Calculated properties

substoichiometric polar Pca2_1 Hf0.5Zr0.5O2 with uncompensated oxygen vacancies occupying 3.12% of the O sublattice (σ = 0, Hf16Zr16O62 SQS (one configuration), lowest path found for P reversal of 32 f.u., no constraint on the path) was studied in r2SCAN+rVV10 (remark: not checked against measurements; a path that begins at a vacancy wasn't tried), where its energy barrier for polarization reversal equals 52.1 meV per formula unit. Within HSE06 on r2SCAN+rVV10 geometries, polar orthorhombic (Pca21) Hf0.5Zr0.5O2 with Si on 6.25% of the cation sites ((001)-oriented film at -3% biaxial strain, single Hf15Zr15Si2O64 special quasirandom structure, lowest unconstrained polarization-switching path found for 32 formula units) (remark: not checked against measurements) is found to have an energy barrier for polarization reversal of 18.6 meV per formula unit. wurtzite-structure AlN with 8.33% of its cation sites occupied by La ((0001)-oriented film at +3% biaxial strain, single Al44La4N48 special quasirandom structure, lowest unconstrained polarization-switching path found for 48 formula units) was studied in HSE06 on r2SCAN+rVV10 geometries (remark: not checked against measurements), where its energy barrier for polarization reversal equals 51.8 meV per formula unit. Within DFT (PBEsol), polar orthorhombic (Pca21) HfO2 with Mg on 3.12% of the cation sites and compensating vacancies on 1.56% of the O sites ((001) film at 0% biaxial strain, one quasi-random Hf31MgO63 cell, uniform polarization reversal through the tetragonal structure) (remark: not checked against measurements; the tetragonal structure is distorted) is found to have an energy barrier for polarization reversal of 67.6 meV per formula unit, an energy of the switched state referenced to the as-built state, dopants staying on the same sites of 8.5 meV per formula unit and a spontaneous polarization P_s (half the switched charge along c) of 50.6 μC/cm2.